Calculated properties

rev-vdW-DF2 run on hydroxylated monoclinic HfO2(-111), with 2.3 terminal OH and 2.3 bridging OH per nm², band of the O-H stretch of hydrogen-bonded OH bonded to two Hf (2 modes per cell) at the reacting site before the step O-H* + MoO2Cl2 → O-MoO2Cl* + HCl, 1.3 nm² cell finished: mean length of the stretching bonds = 1.012 Å
rev-vdW-DF2 run on clean Si(111)-2×2 with adatoms, band of the symmetric Si-H stretch of SiH2 bonded to C and Si (one mode per cell) at the reacting site after the step SiH3CH3(g) → SiH2CH3* + H* (at an adatom and the nearest rest atom (bare Si and bare Si)), 1.5 nm² cell (remark: the product may have lower forms) finished: mean length of the stretching bonds = 1.502 Å
PBEsol run on (101) surface of α-cristobalite SiO₂ with 4.9 Q³ silanols/nm², band of the Hf-O stretch of O bonded to C and Hf (2 modes per cell) at the reacting site after the step O-H* + Hf(OMe)4 → O-Hf(OMe)3* + MeOH, 1.6 nm² cell (remark: the product may have lower forms) finished: mean length of the stretching bonds = 1.960 Å
rev-vdW-DF2 run on H-terminated Ge(100)-(2×1) (one H per dimer atom), band of the antisymmetric N-C stretch of CH3 bonded to N (mixed with the skeletal bend at Ge bonded to three Ge and N; rock of CH3 bonded to N; one mode per cell) at the reacting site after the step Ge-H* + SiMe3(NMe2) → Ge-NMe2* + SiHMe3, 1.3 nm² cell (remark: the product may have lower forms) finished: mean length of the stretching bonds = 1.457 Å
rev-vdW-DF2 run on hydroxylated (101̄0) face of wurtzite-phase ZnO with singly coordinated OH at 3.0 nm⁻², bridging OH at 3.0 nm⁻² and molecular H₂O at 3.0 nm⁻², band of the antisymmetric O-H stretch of hydrogen-bonded OH2 bonded to Zn (4 modes per cell), 1.3 nm² cell finished: mean length of the stretching bonds = 1.019 Å
r2SCAN+rVV10 run on (0001) surface of β-Si₃N₄ bearing 6.0 NH₂ and 6.0 NH per square nanometer, band of the Mo-C stretch of C bonded to Mo and O (the lower in wavenumber of 2 such; one mode per cell) at the reacting site after the step Mo(CO)6 → Mo(CO)5* + CO, 1.5 nm² cell (remark: the product may have lower forms) finished: mean length of the stretching bonds = 2.012 Å, Cartesian force constant between the bond's two atoms (along the bond) = 7.2 eV/Å², share of the named motion in the band = 72 %
PBEsol run on surface-hydroxylated α-Al₂O₃(0001) with both non-bridging (5.1 nm⁻²) and bridging (5.1 nm⁻²) OH, band of the O-H stretch of OH bonded to Al (7 modes per cell), 1.4 nm² cell finished: mean length of the stretching bonds = 0.967 Å
rev-vdW-DF2 run on clean AlN(10-10), band of the Al-N stretch of NH bonded to Al and N (mixed with the skeletal bend at NH2 bonded to Al and N; one mode per cell) at the reacting site after the step N2H4(g) → N2H3* + H* (at two bonded surface atoms (bare Al and bare N)), 1.2 nm² cell (remark: the product may have lower forms) finished: mean length of the stretching bonds = 1.895 Å
r2SCAN+rVV10 run on hydroxylated (010) surface of β-Ga₂O₃ with terminal and bridging OH densities of 5.8 and 5.8 nm⁻² respectively, band of the O-H stretch of weakly hydrogen-bonded OH bonded to Ga (2 modes per cell), 1.4 nm² cell finished: mean length of the stretching bonds = 0.966 Å, hydrogen-bond length from H to O = 2.25 Å
PBEsol run on H-terminated 4H-SiC(0001̄) with bilayer steps, band of the Si-H stretch of SiH3 bonded to Si (3 modes per cell) at the reacting site after the step SiH2(g) + H* → SiH3* (at a surface Si atom at a step's edge; with very narrow terraces), 2.6 nm² cell (remark: the product may have lower forms) finished: mean length of the stretching bonds = 1.504 Å